formula & space group & functional & result \\
\hline
TiCoNiIr & Pmmm & r²SCAN & shortest Co–Ir bond length 2.60 Å; shortest Ti–Ni bond length 2.60 Å \\
tetragonal KFeAs & No. 129 & r2SCAN+rVV10 & shortest Fe–As bond length 2.49 Å; shortest K–As bond length 3.26 Å \\
tetragonal CsAgPb2Cl7 & No. 119 & r2SCAN+rVV10 & shortest Ag–Cl bond length 2.73 Å; shortest Pb–Cl bond length 2.73 Å; shortest Cs–Cl bond length 3.69 Å \\
orthorhombic Cd2PdO4 & No. 55 & r²SCAN & shortest Pd–O bond length 2.00 Å; shortest Cd–O bond length 2.30 Å \\
monoclinic AgMnO2 & No. 12 & r2SCAN+U & shortest Mn–O bond length 1.93 Å; shortest Ag–O bond length 2.09 Å \\
monoclinic Li3CeY2Te6 & No. 12 & r2SCAN+rVV10 & shortest Li–Te bond length 2.99 Å; shortest Y–Te bond length 3.08 Å; shortest Ce–Te bond length 3.17 Å \\
Fe6Pd12Au & R-3 & r²SCAN & shortest Fe–Pd bond length 2.62 Å; shortest Pd–Au bond length 2.80 Å \\
hexagonal CaPd3Cu2 & No. 191 & r²SCAN & shortest Pd–Cu bond length 2.56 Å; shortest Ca–Cu bond length 3.09 Å \\
tetragonal SrAgGa3 & No. 119 & r²SCAN & d_NN(Ga–Ga) 2.54 Å; shortest Ag–Ga bond length 2.64 Å; shortest Sr–Ga bond length 3.36 Å \\
orthorhombic SrZnAs2 & No. 62 & r²SCAN & shortest Zn–As bond length 2.54 Å; d_NN(As–As) 2.57 Å; shortest Sr–As bond length 3.14 Å \\
cubic YScFe4 & No. 216 & r²SCAN & d_NN(Fe–Fe) 2.55 Å; shortest Sc–Fe bond length 2.99 Å; shortest Y–Fe bond length 2.99 Å \\
rhombohedral Hf2Cr3Si & No. 166 & r²SCAN & d_NN(Cr–Cr) 2.49 Å; shortest Cr–Si bond length 2.53 Å; shortest Hf–Cr bond length 2.92 Å \\
tetragonal RbLiOsO4 & No. 82 & r²SCAN & shortest Os–O bond length 1.78 Å; shortest Li–O bond length 2.01 Å; shortest Rb–O bond length 2.92 Å \\
tetragonal NbNi9Sb2 & No. 123 & r²SCAN & shortest Nb–Ni bond length 2.55 Å; d_NN(Ni–Ni) 2.55 Å; shortest Ni–Sb bond length 2.60 Å \\
rhombohedral FeC4O4·2H2O & No. 148 & r2SCAN+U+rVV10 & shortest H–O bond length 0.98 Å; shortest C–O bond length 1.25 Å; shortest Fe–O bond length 2.06 Å \\
monoclinic KErP4O12 & No. 4 & r²SCAN & shortest P–O bond length 1.48 Å; shortest Er–O bond length 2.25 Å; shortest K–O bond length 2.74 Å \\
hexagonal CsC8 & No. 191 & r²SCAN & d_NN(C–C) 1.43 Å; shortest Cs–C bond length 3.34 Å \\
Ba2Pd6InAl & C2/m & r²SCAN & shortest Pd–Al bond length 2.49 Å; shortest Pd–In bond length 2.68 Å; shortest Ba–Pd bond length 3.28 Å \\
monoclinic BiRe2O6 & No. 15 & r²SCAN & shortest Re–O bond length 1.93 Å; shortest Bi–O bond length 2.14 Å \\
monoclinic C4H5EuN2O7S & No. 14 & r2SCAN+rVV10 & shortest O–H bond length 0.98 Å; shortest N–H bond length 1.01 Å; shortest C–H bond length 1.07 Å; shortest C–O bond length 1.26 Å; shortest C–N bond length 1.32 Å; shortest O–S bond length 1.46 Å \\
K2NiVSe4 & Fddd & r2SCAN+rVV10 & shortest V–Se bond length 2.30 Å; shortest Ni–Se bond length 2.34 Å; shortest K–Se bond length 3.38 Å \\
tetragonal Li2AgAuI4 & No. 121 & r2SCAN+rVV10 & shortest Li–I bond length 2.74 Å; shortest Au–I bond length 2.79 Å; shortest Ag–I bond length 2.82 Å \\
triclinic LiAg2CuCl6 & No. 1 & r²SCAN & shortest Cu–Cl bond length 2.26 Å; shortest Li–Cl bond length 2.43 Å; shortest Ag–Cl bond length 2.46 Å \\
SrPdGe3 & I4mm & r²SCAN & shortest Pd–Ge bond length 2.51 Å; shortest Sr–Ge bond length 3.33 Å \\